First-principles data

At the r2SCAN level, MgSn (Pm-3m) (on the lattice of InSn) shows an average nearest-neighbour interatomic distance of 3.272 Å and a mean distance d_avg of the 8 nearest atoms from the Mg site of 3.272 Å.
At the r2SCAN level, CaPdAlSi2 (I-4m2) (+3.6% biaxial strain in the (100) plane, other dimensions held) shows an average nearest-neighbour interatomic distance of 2.629 Å, a shortest bond length from Ca to its first coordination sphere of 3.176 Å and a longest Ca bond length in the first coordination shell of 3.463 Å.
At the r2SCAN level, Fe3Ge (Pm-3m) (+1.6% biaxial strain in the (001) plane, other dimensions held) shows an average nearest-neighbour interatomic distance of 2.613 Å, a shortest bond length from Fe to its first coordination sphere of 2.613 Å and a longest Fe bond length in the first coordination shell of 2.634 Å.
At the r2SCAN level, monoclinic Be₂HgZnSe₄ (Cm, no. 8) (+3.6% shear strain between [100] and [010]) shows an average nearest-neighbour interatomic distance of 2.309 Å, a shortest bond length from Se to its first coordination sphere of 2.193 Å and a longest Se bond length in the first coordination shell of 2.621 Å.
According to HSE06, orthorhombic RbHS (Cmcm, no. 63) (on the lattice of KHS) has an average nearest-neighbour interatomic distance of 1.956 Å and a mean distance d_avg of the 12 nearest atoms from the Rb site of 3.344 Å.
At the PBEsol level, rhombohedral LiSmS₂ (R-3m, no. 166) (+2.25% shear strain between [0001] and [11-20]) shows an average nearest-neighbour interatomic distance of 2.693 Å, a shortest bond length from Li to its first coordination sphere of 2.676 Å and a longest Li bond length in the first coordination shell of 2.760 Å.
According to r2SCAN, cubic TiCo₇ (Fm-3m, no. 225) (on the lattice of TiRh7) (remark: doubtful) has an average nearest-neighbour interatomic distance of 2.693 Å and a mean distance d_avg of the 12 nearest atoms from the Co site of 2.693 Å.
At the r2SCAN level, Li2AlIrO4 (P2/m) (+2% biaxial strain in the (100) plane, other dimensions held) shows an average nearest-neighbour interatomic distance of 2.010 Å, a shortest bond length from O to its first coordination sphere of 1.894 Å and a longest O bond length in the first coordination shell of 2.335 Å.